DFT results

compound; case; theory; remark; result
4H-SiC(0001), with one H on each top Si atom; etch step (*C)3Si• + SF6(g) → (*C)3SiF + SF5(g) (the dangling bond taking F from SF6), 0.98 nm² cell; HSE06-D3(BJ)//r²SCAN+rVV10 with a ωB97M-V cluster correction; "r2SCAN+rVV10 missed its lab check on barriers; on the hexagonally stacked one of this polytype's two terraces; semilocal DFT tends to lower or remove radicals' barriers"; "intrinsic activation barrier (referenced to the adsorbed reactants) 0.46 eV; TS energy relative to isolated reactants 0.32 eV; reverse barrier height measured from the adsorbed product state 2.96 eV; overall activation energy (maximum energy rise from any state to any later state, desorption included) 0.46 eV"
β-Si₃N₄(0001) with surface densities of 6.0 nm⁻² for NH₂ and 6.0 nm⁻² for NH; "band of the rock of CH3 bonded to C (mixed with the rock of CH2 bonded to C and N; the lower in wavenumber of 2 such; 2 modes per cell) at the reacting site after the step N-H* + Hf(NEtMe)4 → N-Hf(NEtMe)3* + HNEtMe, lateral cell size 1.5 nm²"; r²SCAN+rVV10; "not checked against measurements; the product may have lower forms"; IR band intensity per simulation cell (electric field along the surface normal) 0.7 km/mol
vacant O site in amorphous In–Hf–Zn oxide (In:Hf:Zn = 3:1:2); site average; HISS; "a learned potential made the glass; not checked against measurements; in r2SCAN it would probably ionise first at most sites; a larger cell would probably lower r2SCAN's barrier at most sites"; Em,min for one vacancy hop, q = 0 1.50 eV
aqueous cleavage of the Si-B bond of SiH2(OH)-BH3⁻ (a cluster model of boron-doped silicon) by acid hydrolysis with H3O⁺; direct reaction in 1 M etchant without forming an adduct, 3 extra explicit solvent waters; r²SCAN-D4/SMD//B3LYP-D4; "this method missed its lab check; probably too high, as the hydronium must stay beside the bond"; "free energy of the pre-reaction complex with respect to the isolated reactants at 25 °C 11.0 kJ mol⁻¹; G_rel of the first TS (H transfer) at 25 °C, referenced to the free reactants 59.5 kJ mol⁻¹; ΔG (separated reactants → intermediate, bond uncleaved, T = 25 °C) -1.2 kJ mol⁻¹; Gibbs energy of TS II relative to the separated reactants, Si–O bond formation and Si–B bond cleavage, 25 °C 13.9 kJ mol⁻¹; Gibbs free energy of the product complex relative to the separated reactants at 25 °C -68.5 kJ mol⁻¹"
reaction of W(CH₃O)Cl₄ with CH₃OH to form W(CH₃O)₂Cl₃ and HCl in the gas phase; -; ωB97X-D3(BJ); -; "ΔrS(298 K, 1 bar) -23.8 J/(mol K); zero-point energy difference (products minus reactants) -8.8 kJ mol⁻¹"
bare (1̄11) surface of monoclinic HfO₂; "O atom (in C9H21O3Ti; bonded to C and Ti, and to Hf of the surface; one of 2 alike) of the adsorbed product of the step Ti(OiPr)4 → Ti(OiPr)3* + OiPr*, areal coverage of 0.76 per square nanometer"; PBEsol ΔSCF on r²SCAN+rVV10 geometries; "its lab check passed, but had no case like this; the product may have lower forms"; "EB(O 1s) (adsorbate-free surface E_vac = 0, calibrated to one experimental line) 537.00 eV; O 1s CLS relative to the substrate component 1.34 eV"
one H2 molecule on free-standing monolayer 1H-MoS2 with a vacancy of one Mo and all its six S neighbours; dissociated and chemisorbed; r²SCAN+rVV10; one such state, which may not be the lowest; net magnetic moment 4 μ_B
HCOOH* dissociation to CHOH* + O* on PF₃/Rh(111) with 3.0 PF₃ species/nm²; simulation cell of 1.01 nm² in the surface plane; harmonic transition-state theory on rev-vdW-DF2; "this method missed its lab check on clean surfaces' barriers; the barrier may be too high, as the path starts above the reactants' lowest state; any barrier to entering the layer is left out"; base-10 logarithm of the reaction probability per incident gas molecule at 300 °C, if not blocked by the layer -6.5